stibiocolumbite (NbSbO4) by r2SCAN -> crystal density 5.66 g/cm^3, energy relative to competing phases -33 meV atom⁻¹, cohesive energy of the solid 5.67 eV/atom [expt.: density = 5.68 g/cm³ (stibiocolumbite, calculated from unit cell, X-ray)]
trigonal Mo2WSe2S4 (P3m1), carriers: holes by PBEsol, with the gap widened to HSE06's -> optical dielectric constant ε∞ with the gap opened to match HSE06 12.6, total (electronic + ionic) dielectric constant with the gap shifted to that of HSE06 12.8
rhombohedral InSi8P (R3m), Si-site B (BSi) by the study of a defect (r²SCAN, against HSE06's band edges) -> mid-gap defect formation energy in the most favourable chemical-potential limit 1.00 eV
CdSiSb2 (I-42d) by r2SCAN -> r2SCAN electronic dielectric constant 14.59
monoclinic W2NdPrN6 (Pc), (100) facet by r2SCAN -> γ_surf 1.6 J/m^2
La4BiSe3 (Pm-3m) by r²SCAN+rVV10 -> shear modulus μ 35 GPa, Young's modulus 90 GPa
rhombohedral SrAl2O7B2 (R32) by r2SCAN -> net spin moment 0.0 μB per atom
hexagonal Al2Ru (P6_222) by r2SCAN -> bulk elastic modulus 184 GPa
tetragonal Nb8Zr (I4/mmm) by r2SCAN -> crystal density 8.29 g/cm^3, energy relative to competing phases 35 meV atom⁻¹, cohesive energy of the solid 6.31 eV/atom, electronic density of states at the Fermi level N(EF) 1.49 per eV per atom
BaBi2O4 (C2/m) by r²SCAN+rVV10 -> bulk elastic modulus 29 GPa
monoclinic hafnium trisulfide (HfS3) (P2_1/m), temperature: 300 by Boltzmann equation in the hybrid HSE06+D3 -> mean phonon thermal conductivity at 300 K from Boltzmann transport with the HSE06 hybrid functional 14.00 W/(m K), phonon thermal conductivity κph in the direction where it is lowest, from the Boltzmann equation with HSE06 at 300 K 2.29 W/(m K), anisotropy factor κ_lat(max)/κ_lat(min) at T = 300 K from the BTE with the HSE06 hybrid functional 11.51, phonon ⟨Γ/ω⟩ at 300 K (HSE06, BTE) 0.93 %, relative coherence contribution to the lattice thermal conductivity at 300 K (BTE, HSE06) 0.64 %
zinc-blende ZnS (F-43m) by r2SCAN -> shear modulus μ 36 GPa, Young's modulus 93 GPa [expt.: shear modulus = 31.5 GPa (cubic), Young's modulus = 74 GPa (polycrystal, CVD, treated at high temperature and pressure)]